{"compound": "La2 Rb3 S6 Y1", "space_group": "C2/m", "method": "r2SCAN+rVV10", "volume [Å³ per atom]": 29.2}
{"compound": "NH4AgBr3", "space_group": "P-4m2", "method": "r²SCAN", "computed band gap [eV]": 0.00}
{"compound": "B4 C4 Nb7", "space_group": "Immm", "method": "r²SCAN", "bulk modulus [GPa]": 293}
{"compound": "delta-AlO(OH)", "space_group": "Pmn2_1", "method": "r2SCAN shifted to the HSE06 gap", "refractive index at long wavelengths": 1.69, "electronic permittivity": 2.87, "refractive index at 589 nm": 1.71, "birefringence at long wavelengths": 0.055, "birefringence at 589 nm": 0.056, "Abbe number": 96, "experimental value": "AlO(OH) (phase not stated): refractive index 1.624 (at 589 nm); AlO(OH) (diaspore, Pnma): size of the birefringence 0.048 (single crystal, at 589 nm)"}
{"compound": "Al2 V1", "space_group": "I4_1/amd", "method": "r²SCAN", "plasma frequency [eV]": 2.50, "rms Fermi velocity [×10⁵ m/s]": 2.89, "resistivity times mean free path [×10⁻¹⁶ Ω m²]": 23.8, "lowest plasma frequency [eV]": 1.71, "highest plasma frequency [eV]": 2.82, "resistivity times mean free path along best axis [×10⁻¹⁶ Ω m²]": 18.4}
{"compound": "Fe1 Ir1 Ti6", "space_group": "I4/mmm", "system": "193Ir Mössbauer effect", "method": "r²SCAN", "isomer shift against Ir metal (Ir) [mm/s]": 2.41}
{"compound": "Fe2VSi", "space_group": "Fm-3m", "method": "r²SCAN", "states at the Fermi level [per eV per atom]": 0.36}
{"compound": "Y4TiIr5", "space_group": "P4/mmm", "method": "r²SCAN", "width of hyperbolic range [eV]": 0.00, "mean interband ε2 from 800 to 2500 nm": 57}
{"compound": "Ca2MgPd4Sb3", "space_group": "P-4m2", "method": "r²SCAN", "unscreened plasma energy of free electrons [eV]": 4.15, "least unscreened plasma energy over polarisations [eV]": 3.99, "lowest plasmon [eV]": 13.29, "plasmonic quality −ε1/ε2 at 633 nm": 0.60, "sunlight absorbed by an opaque piece [%]": 43, "daylight through a 10 nm film [%]": 50}
{"compound": "As3 Cu1 Pt4 Y2", "space_group": "P-4m2", "method": "r²SCAN", "reflectance (450 nm) [%]": 43, "reflectance (550 nm) [%]": 44, "reflectance (633 nm) [%]": 47, "reflectance (650 nm) [%]": 47}
{"compound": "CaPa2MoO8", "space_group": "Cmmm", "method": "r²SCAN", "net moment [μB per atom]": 0.17}
{"compound": "Ba4 Bi1 Te3", "space_group": "Pm-3m", "method": "r2SCAN+rVV10", "mean Bader charge (Ba) [e]": 1.37, "mean Bader charge (Bi) [e]": -1.25, "mean Bader charge (Te) [e]": -1.41}
{"compound": "In2 Sn1 Zn1", "space_group": "P4/mmm", "method": "r²SCAN", "interband ε2 (0.5 eV)": 101, "interband ε2 (0.75 eV)": 66, "interband ε2 (1 eV)": 63, "interband ε2 (1.25 eV)": 47, "interband ε2 (1.5 eV)": 34, "interband ε2 (2 eV)": 14}
{"compound": "La2RhIrGe4", "space_group": "Amm2", "method": "r²SCAN", "colour CIELAB (L*)": 73, "colour CIELAB (a*)": 1, "colour CIELAB (b*)": 5, "colour CIELAB (C*)": 5}
{"compound": "Au3 Cu2 Ti1", "space_group": "P4/mmm", "method": "r²SCAN", "electrons per atom (filled shells, Ti 3d)": 2.9, "band centre from the Fermi level (filled shells, Ti 3d) [eV]": -1.92, "electrons per atom (filled shells, Cu 3d)": 9.8, "band centre from the Fermi level (filled shells, Cu 3d) [eV]": -2.55, "electrons per atom (filled shells, Au 5d)": 9.7, "band centre from the Fermi level (filled shells, Au 5d) [eV]": -5.00}
{"compound": "Co2 Y4 Zn3", "space_group": "P2/m", "method": "r²SCAN", "elastic constant (C11) [GPa]": 111, "elastic constant (C12) [GPa]": 37.3, "elastic constant (C13) [GPa]": 43.9, "elastic constant (C22) [GPa]": 98.9, "elastic constant (C23) [GPa]": 55.9, "elastic constant (C33) [GPa]": 98.5}
{"compound": "Ba3 Mo1 O9 Pu2", "space_group": "Pc", "method": "r2SCAN+U", "sizes of spin moments (with spin-orbit coupling, Pu) [μB]": 3.34, "sizes of spin moments (with spin-orbit coupling, Mo) [μB]": 1.08, "net spin moment (with spin-orbit coupling) [μB per formula unit]": 5.70}
{"compound": "Ba1 Cr10 S16", "space_group": "P-1", "method": "r²SCAN", "volume [Å³ per atom]": 19.0}
{"compound": "Bi2ZrS5", "space_group": "Cmcm", "method": "r2SCAN+rVV10", "energy of formation [eV per atom]": -0.84}
{"compound": "Ni1 V8", "space_group": "I4/mmm", "method": "r²SCAN", "energy of formation [eV per atom]": -0.07}
{"compound": "O6 Pb1 Pu1 Ru1", "space_group": "P-31c", "method": "r²SCAN", "hole mass (in the ab plane) [m_e]": 5.0, "hole mass (along c) [m_e]": 3.0}
{"compound": "Au1 Ba2 Cu1 P2", "space_group": "P-6m2", "method": "r2SCAN+rVV10", "computed band gap [eV]": 0.00}
{"compound": "Cr1 Na2 Pa2 Se6", "space_group": "P-1", "method": "HSE06", "computed band gap [eV]": 1.97}
{"compound": "Cr1 Mo4 W3", "space_group": "P4/mmm", "method": "r²SCAN", "absorption of a small sphere in water (400 to 700 nm) [μm²/μm³]": 9.5, "absorption of a small sphere in water (700 to 1350 nm) [μm²/μm³]": 4.5}
{"compound": "H8 Mg2 Mn1 Y1", "space_group": "P-3m1", "method": "r²SCAN", "energy above hull [meV/atom]": 17, "cohesive energy [eV/atom]": 2.85, "density [g/cm³]": 3.28}
{"compound": "Tl3YI6", "space_group": "C2", "method": "r2SCAN + spin-orbit coupling", "r2SCAN gap with the coupling [eV]": 2.54}
{"compound": "C10H8CaO11Zn", "space_group": "P2/c", "method": "r2SCAN+rVV10", "mean Bader basin volume (Ca) [Å³]": 11.9, "mean Bader basin volume (Zn) [Å³]": 10.0, "mean Bader basin volume (H) [Å³]": 3.3, "mean Bader basin volume (C) [Å³]": 7.6, "mean Bader basin volume (O) [Å³]": 15.8}
{"compound": "LaZn2Ga2", "space_group": "P4/nmm", "method": "r²SCAN", "colour CIELAB (L*)": 80, "colour CIELAB (a*)": 0.00, "colour CIELAB (b*)": 1, "colour CIELAB (C*)": 1}
{"compound": "Ge1 Ni1 Ta2", "space_group": "P-1", "method": "r²SCAN", "bulk modulus [GPa]": 215}
{"compound": "O6 Pt1 Te1 Zn1", "space_group": "P-31c", "method": "r²SCAN", "r2SCAN gap without the coupling [eV]": 2.08}
{"compound": "Ca15 Ir4 Ni1 O24", "space_group": "C2", "method": "r2SCAN+U", "states at the Fermi level per eV per atom of its element (Ca 3d)": 0.022, "states at the Fermi level per eV per atom of its element (Ni 3d)": 0.019, "states at the Fermi level per eV per atom of its element (Ir 5d)": 1.18, "states at the Fermi level per eV per atom of its element (O 2p)": 0.13}
{"compound": "Ba6 H2 I1 N3", "space_group": "P-3m1", "method": "r2SCAN+rVV10", "mean Bader basin volume (Ba) [Å³]": 28.6, "mean Bader basin volume (N) [Å³]": 21.0, "mean Bader basin volume (H) [Å³]": 16.9, "mean Bader basin volume (I) [Å³]": 44.3}